LaIr2Zn2B (P4/mmm), neutral Zn antisite on the B site, supercell of 24 atoms by DFT-r2SCAN => mean outward shift of the defect site's first shell of neighbours 0.118 Å, largest shift of a host atom 0.568 Å
SrPSe3 (P21/c), Bi substituting for Se (site 2 of 3), 1 in 24 by r2SCAN+D3(BJ)-ATM => substitution energy 2.4 eV
Ta2WMoS8 (Imm2), oxygen at the sulfur position (OS) (site 3 of 4), sublattice concentration 1/16 by r2SCAN+D3(BJ) => lattice constant a 3.222 Å, lattice constant b 24.67 Å, lattice constant c 5.582 Å, mean distance from the doped site to its 3 nearest neighbours 2.053 Å, change in volume per atom -1.083 %
Mg2Ni3B (R-3m), neutral magnesium vacancy (VMg), 24-atom simulation cell by DFT-PBEsol => density of states within about 0.4 eV of the Fermi level 0.554 states/eV per atom
Sc2Al3SiGe (Cm) by WC+SOC => density of states within about 0.4 eV of the Fermi level 0.313 states/eV per atom
SnPb2O4 (P1) by r2SCAN+rVV10 => density 8.040 g/cm³, mean distance to the nearest neighbour 2.109 Å, lattice constant a 5.076 Å, lattice constant b 5.849 Å, lattice constant c 8.361 Å, mean distance from Sn to its 3 nearest neighbours 2.067 Å
Ge2SnF8 (C2/m), sheet, 2 monolayers by vdW-DF3-opt2 => electron affinity 3.9 eV
stannite copper zinc tin sulphide, cobalt at the copper position (CoCu), sublattice concentration 1/8 by sX-LDA (remark: doubtful: the moment doesn't fit the electron count, so bands are partly filled on this k-mesh) => calculated widest gap near the Fermi level 1.112 eV, calculated gap between filled and empty levels 0.000 eV, net spin moment of the cell 2.75 μB, largest spin moment on one atom 2.763 μB
Mg2SeTe(110) (I-42d), 17.5 Å thick layer by HISS => calculated smallest direct gap 3.735 eV
Y2CrAgC (P4/mmm) by PBEsol+DMFT => largest lasting moment of a d shell in the paramagnet 2.565 μB, largest instantaneous moment of a d shell 3.007 μB
La2YSc (Cm), neutral La vacancy (site 2 of 2), 36-atom cell by DFT-HSE06 => density of states within about 0.4 eV of the Fermi level 1.107 states/eV per atom
Zr3Ni4Si4 (Immm), neutral silicon interstitial (Si_i), 33-atom simulation cell by DFT-r2SCAN => largest shift of a host atom 1.084 Å
Sr3BeN2O(110) (P4/mmm), 7.9 Å thick layer by DFT-PBEsol => calculated smallest direct gap 0.976 eV
TaMo(110) (P4mm), 4.5 Å thick layer by DFT-r2SCAN => calculated band gap 0.0 eV
YScInN3 (C2), neutral indium vacancy (VIn) (site 2 of 2), 48-atom supercell, referenced to the pure elements by DFT (LDA) (remark: doubtful: it includes the strain energy of another functional's geometry) => defect formation energy 4.9 eV
Hf4IrAu(110) (P4/mmm), 4.6 Å thick layer by MS1 => work function 3.9 eV
CaZn2Si2 (I4/mmm) by DFT-HSE06 => density of states within about 0.4 eV of the Fermi level 0.172 states/eV per atom
HfZr2Ti3Sn3 (Amm2) by DFT (LDA) (remark: doubtful: it includes the strain energy of another functional's geometry) => energy of mixing from ZrTiSn and HfTiSn in the P-62m structure 0.176 meV/atom
SrMnPdAs2(100) (I-4m2), 4.2 Å thick layer by DFT-r2SCAN => net moment 0.7 μB/atom
MnFeGe (Pmmn) by PBEsol+SOC => net moment 1.7 μB/atom
Zr2TiSiO8 (Pm) by DFT-PBEsol => hole mass (harmonic mean over directions) 1.516 m_e, highest zone-centre vibration of the computed cell 849.6 cm⁻¹
CoNiCu3 (I4mm), (110) surface, 7.0 Å film by PET-OMat-S (machine-learned potential) => surface energy 2.0 J/m2
CuTiZrS4 (Imma), neutral copper vacancy (VCu), 28-atom simulation cell by GFN1-xTB (tight binding) => density of states within about 0.4 eV of the Fermi level 1.293 states/eV per atom
ScBiO3(001) (P21/c), 11.3 Å thick layer by HSEsol+SOC => electron affinity 2.4 eV
Nb2Pd4InGa (Pmmm), zinc at the palladium position (ZnPd), sublattice concentration 1/16 by SOGGA (remark: doubtful: it includes the strain energy of another functional's geometry) => substitution energy 0.9 eV
TiTaSi (P31m), arsenic at the silicon position (AsSi) (6-fold site), sublattice concentration 1/9 by BEEF-vdW (remark: doubtful: it includes the strain energy of another functional's geometry) => substitution energy 0.2 eV
TaNi14Ga (P4/mmm), Fe substituting for Ni (site 1 of 5), 1 in 28 by DFT-r2SCAN => lattice constant a 5.017 Å, lattice constant c 7.051 Å, mean distance from the doped site to its 12 nearest neighbours 2.492 Å, change in volume per atom 0.315 %
Sr3Ca5 (R-3m), neutral strontium vacancy (VSr) (next to 12 Sr), 32-atom simulation cell by DFT-r2SCAN => density of states within about 0.4 eV of the Fermi level 1.129 states/eV per atom
diindium pentatelluride (C2/m), sheet, 2 monolayers by rVV10 => electron affinity 4.3 eV
Sr8Sb5S (I-4), neutral antimony vacancy (VSb) (site 1 of 2), 28-atom supercell, referenced to the pure elements by PET-MAD-S 1.6 (machine-learned potential) => defect formation energy 1.8 eV
Ba4Si2SeS7 (P1) by DFT-HSE06 => density 3.874 g/cm³, mean distance to the nearest neighbour 2.420 Å, lattice constant a 6.708 Å, lattice constant b 6.827 Å, lattice constant c 8.965 Å, mean distance from Se to its nearest neighbour 2.260 Å
Y5Sc3As8 (R-3m), neutral antisite scandium on the yttrium sublattice (ScY) (site 2 of 3), 32-atom supercell, referenced to the pure elements by DFT-PBEsol => defect formation energy 0.3 eV